Computed values

According to Boltzmann equation in the hybrid HSE06, Ag$_2$ZnSiO$_4$ in Pc (temperature: 300) has a mean lattice thermal conductivity at 300 K by the Boltzmann equation in HSE06 of 1.01 W/(m K), a lattice thermal conductivity in its worst direction at 300 K by the Boltzmann equation in HSE06 of 0.93 W/(m K), a ratio of the best direction's lattice thermal conductivity to the worst's at 300 K by the Boltzmann equation in HSE06 of 1.17, a mean width of the phonons, as a share of their frequency, at 300 K by the Boltzmann equation in HSE06 of 6.98 % and a share of the lattice thermal conductivity that is tunnelling between modes at 300 K by the Boltzmann equation in HSE06 of 28.04 %.

At the Boltzmann equation in the hybrid HSE06 level, AgIn5Se8 in P-42m (temperature: 300) shows a mean lattice thermal conductivity at 300 K by the Boltzmann equation in HSE06 of 2.53 W/(m K), a lattice thermal conductivity in its worst direction at 300 K by the Boltzmann equation in HSE06 of 1.47 W/(m K), a ratio of the best direction's lattice thermal conductivity to the worst's at 300 K by the Boltzmann equation in HSE06 of 2.08, a mean width of the phonons, as a share of their frequency, at 300 K by the Boltzmann equation in HSE06 of 1.92 % and a share of the lattice thermal conductivity that is tunnelling between modes at 300 K by the Boltzmann equation in HSE06 of 4.04 %.

According to Boltzmann equation in the hybrid HSE06, Cs2SnTe5 in I4/mcm (temperature: 300) has a mean lattice thermal conductivity at 300 K by the Boltzmann equation in HSE06 of 0.35 W/(m K), a lattice thermal conductivity in its worst direction at 300 K by the Boltzmann equation in HSE06 of 0.22 W/(m K), a ratio of the best direction's lattice thermal conductivity to the worst's at 300 K by the Boltzmann equation in HSE06 of 2.77, a mean width of the phonons, as a share of their frequency, at 300 K by the Boltzmann equation in HSE06 of 6.88 % and a share of the lattice thermal conductivity that is tunnelling between modes at 300 K by the Boltzmann equation in HSE06 of 30.68 %.

At the Boltzmann equation in the hybrid HSE06 level, CrVO4-type vanadium(III) phosphate (temperature: 300) (remark: without scattering by spins) shows a mean lattice thermal conductivity at 300 K by the Boltzmann equation in HSE06 of 21.24 W/(m K), a lattice thermal conductivity in its worst direction at 300 K by the Boltzmann equation in HSE06 of 18.91 W/(m K) and a ratio of the best direction's lattice thermal conductivity to the worst's at 300 K by the Boltzmann equation in HSE06 of 1.33.

At the Boltzmann equation in the hybrid HSE06 level, YBiO$_3$ in R3c (temperature: 300) shows a mean lattice thermal conductivity at 300 K by the Boltzmann equation in HSE06 of 4.32 W/(m K), a lattice thermal conductivity in its worst direction at 300 K by the Boltzmann equation in HSE06 of 3.98 W/(m K), a ratio of the best direction's lattice thermal conductivity to the worst's at 300 K by the Boltzmann equation in HSE06 of 1.13, a mean width of the phonons, as a share of their frequency, at 300 K by the Boltzmann equation in HSE06 of 2.90 % and a share of the lattice thermal conductivity that is tunnelling between modes at 300 K by the Boltzmann equation in HSE06 of 6.00 %.

According to Boltzmann equation in the hybrid HSE06, Cu2ZnSiTe2S2 in Fmm2 (temperature: 300) has a mean lattice thermal conductivity at 300 K by the Boltzmann equation in HSE06 of 4.27 W/(m K), a lattice thermal conductivity in its worst direction at 300 K by the Boltzmann equation in HSE06 of 3.74 W/(m K), a ratio of the best direction's lattice thermal conductivity to the worst's at 300 K by the Boltzmann equation in HSE06 of 1.36, a mean width of the phonons, as a share of their frequency, at 300 K by the Boltzmann equation in HSE06 of 3.09 % and a share of the lattice thermal conductivity that is tunnelling between modes at 300 K by the Boltzmann equation in HSE06 of 2.09 %.

At the Boltzmann equation in the hybrid HSE06 level, double perovskite barium indium tantalate (temperature: 300) shows a mean lattice thermal conductivity at 300 K by the Boltzmann equation in HSE06 of 5.59 W/(m K), a lattice thermal conductivity in its worst direction at 300 K by the Boltzmann equation in HSE06 of 5.59 W/(m K), a ratio of the best direction's lattice thermal conductivity to the worst's at 300 K by the Boltzmann equation in HSE06 of 1.00, a mean width of the phonons, as a share of their frequency, at 300 K by the Boltzmann equation in HSE06 of 2.31 % and a share of the lattice thermal conductivity that is tunnelling between modes at 300 K by the Boltzmann equation in HSE06 of 6.88 %.

According to Boltzmann equation in the hybrid HSE06, ScGaO$_3$ in C2/m (temperature: 300) has a mean lattice thermal conductivity at 300 K by the Boltzmann equation in HSE06 of 22.45 W/(m K), a lattice thermal conductivity in HSE06 at 300 K in the worst direction of 15.5 W/(m K), a ratio of the best direction's lattice thermal conductivity to the worst's at 300 K by the Boltzmann equation in HSE06 of 2.13, a mean width of the phonons, as a share of their frequency, at 300 K by the Boltzmann equation in HSE06 of 1.01 % and a share of the lattice thermal conductivity that is tunnelling between modes at 300 K by the Boltzmann equation in HSE06 of 1.38 %.